First-principles data

transition-state theory on r2SCAN+rVV10 run on α-cristobalite SiO2(101) with 4.9 Si-H per nm², reaction aniline → NHPh* + H* (by N-H scission, opening one of the surface's Si-O bonds), 1.63 nm² cell, gas at 10 Pa (remark: this method missed its lab check on sticking probabilities; the product can fall back, so it assumes a further step that takes 1 s; with estimated vibrations) finished: log₁₀ of the net reaction rate per surface site (s⁻¹) at 150 °C, side reactions ignored = -24.9, log₁₀ of the net reaction rate per surface site (s⁻¹) at 250 °C, side reactions ignored = -22.8, log₁₀ of the net reaction rate per surface site (s⁻¹) at 350 °C, side reactions ignored = -21.3, log₁₀ of the net reaction rate per surface site (s⁻¹) at 450 °C, side reactions ignored = -20.2
transition-state theory on optB88-vdW//r2SCAN+rVV10 run on clean Mo(110), reaction Mo(CO)6 → Mo(CO)6* (between the inhibitors) at a full inhibitor layer of 2,2,6,6-tetramethyl-3,5-heptanedione (enol) (bound by Hthd → C11H19O2* + ½ H2; 1.3 per nm²), supercell area 1.54 nm², p_gas = 10 Pa (remark: not checked against measurements; from a constrained structure, not a true saddle; the top may be a constrained point on the way into the layer; with estimated vibrations) finished: log₁₀ of the net reaction rate per surface site (s⁻¹) at 150 °C, side reactions ignored = 3.5, log₁₀ of the net reaction rate per surface site (s⁻¹) at 250 °C, side reactions ignored = 2.5, log₁₀ of the net reaction rate per surface site (s⁻¹) at 350 °C, side reactions ignored = 1.9